Relaxed structures from a DFT study of Ta on Si's site at the C core of the 90° Shockley partial in SiC (F-43m)

They can include metastable forms and reference structures, such as a clean host or a free molecule. Learned potentials proposed many of the starting structures, and made any amorphous part.

The defect in the dipole's cell (C288Si287Ta, charge -1), relaxed in r2SCAN:
576
Lattice="15.0888 -15.1411 0.0158 16.9147 15.1411 -0.0209 0 0 12.3218" pbc="T T T"
C 8.437 -7.88 0.009
C 19.137 -7.868 0.008
Si 15.607 -7.256 0.008
Si 20.907 -7.251 0.008
C 15.646 -5.366 0.011
C 20.932 -5.381 0.019
Si 22.707 -4.787 0.035
Si 6.599 -4.691 0.007
Si 12.091 -4.718 0.003
Si 17.436 -4.731 0.012
C 27.861 -2.944 0.007
C 6.524 -2.801 0.003
C 12.195 -2.827 0.004
C 17.538 -2.845 0.015
Si 2.874 -2.192 0.006
Si 14.035 -2.201 0.009
Si 19.336 -2.209 0.014
C 2.616 -0.306 0.028
C 14.289 -0.319 0.011
C 19.544 -0.322 0.016
Si 16.088 0.319 0.005
Si 21.384 0.275 -0.001
Si 6.048 0.363 0.016
C 16.271 2.208 0.007
C 21.631 2.183 0.016
C 11.068 2.341 -0.003
Si 18.072 2.843 0.008
Si 12.822 2.891 0.005
C 18.148 4.735 0.005
C 23.526 4.705 0.021
C 12.867 4.755 0.007
Si 25.339 5.329 -0.006
Si 14.629 5.371 0.005
Si 19.943 5.362 0.007
C 9.341 7.237 -0.001
C 14.638 7.247 0.003
C 19.963 7.26 -0.001
Si 11.107 7.841 0.016
Si 16.4 7.886 -0.003
Si 21.752 7.895 0
C 11.09 9.698 0.038
C 16.366 9.771 -0.011
C 21.73 9.796 -0.01
Si 12.835 10.341 0.001
Si 18.127 10.411 -0.013
C 22.768 -2.918 0.06
Si 10.911 0.496 0.143
Si 23.478 2.782 0.058
Si 24.539 -2.353 0.185
C 25.069 -0.568 0.705
Si 8.81 0.504 1.169
C 9.41 -2.732 1.45
C 26.602 -0.528 1.354
C 13.045 -12.939 1.534
Si 14.806 -12.298 1.543
C 14.733 -10.408 1.545
C 20.028 -10.367 1.532
Si 11.122 -9.81 1.544
Si 16.501 -9.772 1.547
C 11.126 -7.889 1.542
C 16.49 -7.885 1.548
C 21.776 -7.885 1.543
Si 12.927 -7.257 1.547
Si 18.262 -7.249 1.549
C 12.966 -5.355 1.55
C 7.549 -5.293 1.543
Si 9.367 -4.661 1.506
Si 11.338 -2.154 1.531
C 22.128 -0.382 1.542
Si 18.711 0.318 1.546
Si 30.179 0.305 1.5
C 3.257 2.23 1.531
C 13.643 2.212 1.547
C 8.444 2.317 1.469
Si 26.251 2.717 1.531
Si 15.421 2.844 1.55
Si 4.978 2.905 1.517
Si 10.197 2.942 1.529
C 15.493 4.731 1.546
C 26.233 4.665 1.528
C 10.218 4.789 1.542
Si 6.694 5.401 1.511
Si 11.99 5.37 1.546
Si 17.271 5.368 1.544
C 17.29 7.259 1.539
C 22.66 7.265 1.544
Si 13.752 7.861 1.545
Si 19.068 7.896 1.537
C 13.724 9.732 1.543
C 19.041 9.791 1.53
Si 15.467 10.39 1.53
Si 20.819 10.437 1.529
C 15.382 12.273 1.516
Si 17.113 12.93 1.517
C 16.896 14.82 1.513
Si 23.549 -7.301 1.555
Si 7.541 -7.227 1.552
C 23.55 -5.459 1.567
C 18.294 -5.369 1.552
Si 25.307 -4.868 1.622
Si 20.07 -4.75 1.556
Si 14.773 -4.732 1.552
C 20.147 -2.869 1.558
C 3.825 -2.809 1.55
C 14.876 -2.84 1.557
Si 26.986 -2.357 1.557
Si 21.924 -2.271 1.571
Si 16.693 -2.204 1.555
Si 5.61 -2.141 1.565
C 5.336 -0.255 1.612
C 11.753 -0.303 1.595
C 16.901 -0.318 1.557
Si 3.478 0.345 1.56
Si 13.497 0.322 1.568
C 24.358 2.106 1.621
C 18.934 2.209 1.554
Si 20.765 2.824 1.559
C 20.83 4.728 1.552
Si 22.639 5.343 1.563
C 11.993 7.229 1.553
C 25.294 -3.043 1.714
Si 23.897 0.203 1.866
C 9.089 -0.278 2.896
Si 27.43 0.246 2.932
Si 8.6 -2.104 3.022
C 29.304 -0.344 3.002
C 27.242 2.156 3.039
Si 29.026 2.813 3.046
Si 7.574 2.946 3.017
C 7.577 4.799 3.046
Si 14.48 12.908 3.047
C 15.711 -12.926 3.083
Si 17.46 -12.286 3.09
C 12.046 -10.424 3.081
C 17.392 -10.402 3.087
Si 13.83 -9.785 3.083
Si 19.147 -9.759 3.083
C 8.438 -7.881 3.089
C 13.822 -7.888 3.085
C 19.132 -7.888 3.087
Si 15.607 -7.257 3.088
Si 20.897 -7.273 3.086
Si 10.234 -7.232 3.08
C 15.647 -5.367 3.09
C 20.907 -5.417 3.094
C 10.256 -5.302 3.07
Si 22.677 -4.848 3.097
Si 12.081 -4.706 3.089
Si 17.434 -4.734 3.092
Si 6.651 -4.633 3.089
C 22.681 -3.023 3.099
C 27.875 -2.93 3.095
C 12.164 -2.808 3.102
C 17.535 -2.848 3.094
C 6.646 -2.665 3.09
Si 2.869 -2.194 3.084
Si 14.023 -2.195 3.101
Si 19.327 -2.22 3.095
C 2.627 -0.304 3.084
C 14.283 -0.312 3.127
C 19.53 -0.331 3.089
Si 0.825 0.323 3.065
Si 10.862 0.343 3.097
Si 16.086 0.322 3.11
Si 21.33 0.27 3.063
C 11.011 2.232 3.065
C 16.272 2.21 3.093
C 21.643 2.165 3.109
C 5.818 2.352 3.069
Si 12.787 2.845 3.082
Si 18.071 2.847 3.092
C 12.846 4.723 3.085
C 18.15 4.741 3.087
C 23.536 4.689 3.114
Si 25.345 5.328 3.074
Si 9.342 5.393 3.078
Si 14.618 5.354 3.085
Si 19.945 5.37 3.087
C 9.341 7.243 3.087
C 14.633 7.233 3.083
C 19.971 7.275 3.079
Si 11.115 7.828 3.101
Si 16.397 7.879 3.079
Si 21.765 7.916 3.078
C 11.107 9.671 3.123
C 16.365 9.766 3.071
C 21.76 9.838 3.07
Si 12.84 10.339 3.088
Si 18.125 10.408 3.068
C 18.032 12.296 3.058
Si 24.369 -2.356 3.241
Si 6.011 0.503 3.215
Si 23.522 2.757 3.161
C 23.837 -0.52 3.718
Si 8.103 0.51 4.253
C 22.31 -0.497 4.441
C 26.776 -0.39 4.501
C 13.036 -12.941 4.611
Si 14.804 -12.302 4.622
C 14.732 -10.41 4.625
C 20.027 -10.363 4.633
Si 11.146 -9.782 4.621
Si 16.501 -9.774 4.627
C 11.139 -7.872 4.619
C 16.489 -7.887 4.628
C 21.779 -7.881 4.627
Si 18.26 -7.252 4.627
Si 23.55 -7.286 4.642
Si 7.54 -7.228 4.629
Si 12.935 -7.249 4.624
C 12.974 -5.353 4.625
C 18.291 -5.374 4.632
C 23.552 -5.434 4.649
C 7.548 -5.296 4.628
Si 20.067 -4.762 4.632
Si 9.364 -4.663 4.622
Si 14.779 -4.731 4.63
C 20.143 -2.889 4.635
C 3.808 -2.826 4.619
C 14.888 -2.843 4.634
C 9.402 -2.735 4.621
Si 21.919 -2.326 4.624
Si 26.979 -2.285 4.607
Si 16.703 -2.204 4.637
Si 5.575 -2.141 4.627
C 16.933 -0.319 4.641
Si 3.417 0.337 4.645
Si 18.737 0.318 4.632
Si 30.161 0.304 4.56
C 3.25 2.231 4.621
C 13.63 2.215 4.63
C 18.938 2.21 4.632
C 8.434 2.319 4.553
Si 15.416 2.843 4.63
Si 20.765 2.826 4.63
Si 26.339 2.804 4.611
Si 4.974 2.911 4.621
Si 10.191 2.896 4.603
C 15.489 4.73 4.627
C 20.83 4.73 4.627
C 26.277 4.714 4.607
C 10.214 4.76 4.614
Si 6.697 5.401 4.598
Si 11.986 5.355 4.627
Si 17.269 5.366 4.626
Si 22.639 5.352 4.632
C 11.996 7.212 4.633
C 17.287 7.256 4.62
C 22.658 7.271 4.619
Si 13.753 7.853 4.624
Si 19.065 7.893 4.618
C 13.73 9.723 4.619
C 19.037 9.785 4.61
Si 15.469 10.391 4.609
Si 20.813 10.429 4.608
C 15.385 12.279 4.593
Si 17.117 12.931 4.596
C 16.898 14.823 4.579
Si 25.315 -4.843 4.667
C 25.297 -2.994 4.701
Si 11.295 -2.156 4.657
C 5.162 -0.28 4.682
C 11.57 -0.273 4.703
Si 13.431 0.335 4.662
C 24.558 2.144 4.699
Si 25.028 0.248 4.871
C 7.823 -0.283 5.963
C 10.273 -5.326 6.15
C 27.869 -2.935 6.14
Si 8.319 -2.136 6.094
C 19.638 -0.332 6.128
C 29.373 -0.345 6.113
Si 21.516 0.268 6.088
Si 27.577 0.252 6.052
C 21.683 2.17 6.14
C 27.265 2.154 6.143
C 5.87 2.258 6.146
Si 29.038 2.824 6.143
Si 7.584 2.934 6.106
C 7.576 4.789 6.133
Si 25.348 5.336 6.15
C 21.728 9.8 6.15
C 18.034 12.3 6.142
Si 14.483 12.902 6.129
C 15.704 -12.926 6.167
Si 17.452 -12.284 6.171
C 12.051 -10.416 6.163
C 17.392 -10.396 6.169
Si 13.833 -9.78 6.167
Si 19.145 -9.74 6.166
C 8.441 -7.875 6.169
C 13.824 -7.883 6.167
C 19.138 -7.867 6.168
Si 15.61 -7.253 6.17
Si 10.241 -7.239 6.16
Si 20.909 -7.249 6.168
C 15.65 -5.363 6.172
C 20.934 -5.377 6.175
Si 22.71 -4.782 6.189
Si 6.599 -4.69 6.167
Si 12.093 -4.716 6.165
Si 17.441 -4.73 6.174
C 22.768 -2.899 6.19
C 6.524 -2.8 6.165
C 12.198 -2.825 6.167
C 17.549 -2.842 6.176
Si 2.874 -2.192 6.169
Si 14.039 -2.199 6.174
Si 19.353 -2.215 6.173
C 2.615 -0.305 6.192
C 14.295 -0.317 6.178
Si 0.808 0.321 6.163
Si 16.099 0.321 6.174
Si 6.048 0.363 6.178
C 16.273 2.209 6.171
C 11.067 2.341 6.16
Si 18.075 2.843 6.17
Si 23.539 2.777 6.18
Si 12.82 2.891 6.169
C 18.148 4.735 6.167
C 23.541 4.702 6.163
C 12.866 4.754 6.171
Si 9.342 5.384 6.153
Si 14.628 5.371 6.168
Si 19.943 5.361 6.165
C 9.341 7.237 6.163
C 14.639 7.246 6.167
C 19.962 7.26 6.159
Si 11.113 7.829 6.17
Si 16.4 7.887 6.161
Si 21.75 7.9 6.156
C 11.101 9.677 6.179
C 16.367 9.772 6.153
Si 12.839 10.339 6.151
Si 18.128 10.412 6.15
Si 24.549 -2.34 6.278
Si 10.91 0.497 6.306
C 25.094 -0.517 6.6
Si 8.81 0.505 7.331
C 26.604 -0.517 7.42
C 9.411 -2.731 7.611
C 8.444 2.318 7.63
C 13.043 -12.94 7.699
Si 14.804 -12.299 7.708
C 14.734 -10.407 7.707
C 20.028 -10.364 7.694
Si 11.126 -9.806 7.705
Si 16.503 -9.77 7.709
C 11.13 -7.886 7.703
C 16.494 -7.882 7.709
C 21.776 -7.878 7.705
Si 12.93 -7.255 7.708
Si 23.546 -7.289 7.718
Si 7.542 -7.224 7.71
Si 18.266 -7.244 7.71
C 12.971 -5.353 7.711
C 18.304 -5.362 7.713
C 23.547 -5.441 7.728
C 7.55 -5.291 7.703
Si 25.316 -4.883 7.746
Si 9.368 -4.659 7.668
Si 14.779 -4.729 7.714
Si 20.083 -4.737 7.717
C 20.177 -2.854 7.717
C 3.825 -2.808 7.713
C 14.888 -2.837 7.719
Si 26.985 -2.35 7.678
Si 11.34 -2.153 7.692
Si 16.713 -2.202 7.718
Si 21.963 -2.241 7.731
Si 5.609 -2.141 7.728
C 22.207 -0.354 7.688
C 16.952 -0.317 7.71
Si 3.477 0.346 7.724
Si 13.499 0.324 7.73
Si 18.793 0.312 7.698
Si 30.161 0.305 7.671
C 24.374 2.141 7.747
C 3.257 2.232 7.694
C 13.644 2.214 7.71
C 18.958 2.203 7.702
Si 26.259 2.725 7.685
Si 15.422 2.847 7.711
Si 20.789 2.807 7.702
Si 4.978 2.907 7.679
Si 10.196 2.943 7.691
C 15.493 4.732 7.708
C 20.84 4.719 7.699
C 26.24 4.671 7.685
C 10.218 4.791 7.704
Si 6.695 5.406 7.673
Si 11.989 5.373 7.709
Si 17.272 5.368 7.706
Si 22.642 5.355 7.701
C 11.992 7.231 7.716
C 17.29 7.259 7.701
C 22.66 7.273 7.694
Si 13.749 7.865 7.706
Si 19.069 7.895 7.698
C 13.719 9.738 7.701
C 19.041 9.791 7.693
Si 15.464 10.393 7.692
Si 20.819 10.437 7.691
C 15.375 12.277 7.677
Si 17.108 12.931 7.68
C 16.884 14.821 7.676
C 25.315 -3.075 7.775
C 5.334 -0.254 7.774
C 11.754 -0.302 7.757
Si 24.007 0.254 7.826
C 9.089 -0.277 9.057
Si 27.332 0.216 9.141
C 15.709 -12.926 9.246
C 12.039 -10.433 9.243
C 17.394 -10.398 9.249
Si 13.825 -9.789 9.246
Si 19.149 -9.753 9.245
C 8.44 -7.877 9.248
C 13.822 -7.89 9.247
C 19.138 -7.878 9.249
Si 15.609 -7.256 9.249
Si 20.904 -7.255 9.249
Si 10.235 -7.23 9.24
C 10.258 -5.301 9.23
Si 12.083 -4.705 9.25
Si 6.652 -4.633 9.25
C 27.853 -2.921 9.245
Si 2.865 -2.195 9.246
Si 8.601 -2.103 9.183
C 2.62 -0.304 9.246
C 29.266 -0.342 9.166
Si 0.815 0.322 9.229
C 27.212 2.14 9.208
C 11.011 2.233 9.226
C 16.281 2.21 9.248
C 5.819 2.354 9.23
Si 12.787 2.849 9.243
Si 18.084 2.841 9.245
Si 29.009 2.798 9.213
Si 7.574 2.949 9.178
C 12.846 4.727 9.248
C 18.156 4.736 9.243
C 23.527 4.726 9.247
C 7.577 4.802 9.207
Si 25.343 5.334 9.229
Si 9.341 5.398 9.239
Si 14.618 5.358 9.246
Si 19.952 5.363 9.241
C 9.339 7.249 9.247
C 14.63 7.237 9.245
C 19.974 7.27 9.237
Si 16.395 7.881 9.24
Si 21.767 7.914 9.236
C 16.361 9.768 9.233
C 21.761 9.837 9.23
Si 12.83 10.35 9.244
Si 18.123 10.409 9.23
C 18.026 12.297 9.221
Si 14.461 12.914 9.208
Si 17.458 -12.284 9.252
C 15.654 -5.365 9.251
C 20.923 -5.391 9.257
Si 22.69 -4.797 9.267
Si 17.445 -4.728 9.255
C 22.733 -2.946 9.273
C 12.167 -2.807 9.262
C 17.557 -2.842 9.257
C 6.646 -2.665 9.251
Si 24.49 -2.391 9.296
Si 14.029 -2.193 9.259
Si 19.363 -2.209 9.265
C 24.523 -0.596 9.29
C 14.295 -0.311 9.281
C 19.601 -0.324 9.259
Si 10.862 0.344 9.257
Si 16.106 0.321 9.259
Si 21.451 0.275 9.292
C 21.654 2.184 9.265
Si 23.492 2.817 9.267
Si 11.11 7.839 9.262
C 11.095 9.686 9.28
Si 6.012 0.504 9.376
Si 8.103 0.511 10.413
Si 30.13 0.297 10.729
C 8.434 2.32 10.713
C 16.883 14.823 10.742
C 13.024 -12.946 10.775
Si 14.795 -12.306 10.784
C 14.728 -10.412 10.787
C 20.027 -10.361 10.794
Si 11.136 -9.791 10.783
Si 16.499 -9.774 10.788
C 11.135 -7.878 10.779
C 16.491 -7.885 10.79
C 21.779 -7.877 10.787
Si 12.932 -7.253 10.785
Si 23.548 -7.279 10.801
Si 7.541 -7.228 10.79
Si 18.264 -7.246 10.79
C 12.973 -5.355 10.785
C 18.3 -5.366 10.795
C 23.548 -5.426 10.812
C 7.549 -5.297 10.789
Si 25.306 -4.828 10.839
Si 9.365 -4.663 10.782
Si 14.779 -4.732 10.79
Si 20.08 -4.74 10.8
C 20.177 -2.866 10.809
C 3.807 -2.828 10.78
C 14.889 -2.843 10.792
C 9.403 -2.735 10.781
Si 26.981 -2.283 10.794
Si 11.296 -2.156 10.816
Si 16.707 -2.204 10.793
Si 21.971 -2.245 10.83
Si 5.574 -2.142 10.787
C 26.755 -0.445 10.754
C 5.162 -0.28 10.841
C 16.935 -0.319 10.793
Si 3.416 0.337 10.804
Si 13.435 0.335 10.815
Si 18.742 0.316 10.791
C 3.25 2.231 10.781
C 13.633 2.215 10.788
C 18.939 2.209 10.79
C 24.443 2.271 10.808
Si 15.42 2.842 10.786
Si 20.762 2.829 10.795
Si 26.307 2.786 10.769
Si 4.974 2.913 10.781
Si 10.191 2.898 10.763
C 15.492 4.73 10.786
C 20.831 4.732 10.788
C 26.261 4.704 10.769
C 10.214 4.762 10.773
Si 6.697 5.404 10.758
Si 11.984 5.362 10.789
Si 17.272 5.364 10.783
Si 22.636 5.355 10.792
C 11.99 7.224 10.797
C 17.289 7.254 10.779
C 22.659 7.271 10.781
Si 13.749 7.86 10.785
Si 19.068 7.89 10.777
C 13.72 9.731 10.781
C 19.037 9.783 10.769
Si 15.462 10.394 10.771
Si 20.813 10.426 10.769
C 15.371 12.282 10.756
Si 17.106 12.932 10.757
C 25.289 -2.979 10.878
C 22.232 -0.407 10.86
C 11.572 -0.273 10.86
Ta 24.547 0.218 10.991
C 7.824 -0.283 12.123
Si 27.519 0.229 12.246
C 15.704 -12.927 12.325
Si 17.452 -12.285 12.331
C 12.042 -10.423 12.325
C 17.391 -10.397 12.329
Si 13.827 -9.785 12.328
Si 19.145 -9.741 12.326
C 13.82 -7.887 12.328
Si 10.237 -7.243 12.321
C 10.271 -5.329 12.31
Si 8.319 -2.137 12.254
C 29.357 -0.344 12.294
Si 0.807 0.32 12.319
C 27.234 2.144 12.308
C 5.87 2.258 12.306
Si 29.019 2.813 12.303
Si 7.584 2.934 12.265
C 7.576 4.789 12.292
Si 9.343 5.384 12.312
C 18.033 12.299 12.3
Si 14.472 12.905 12.301
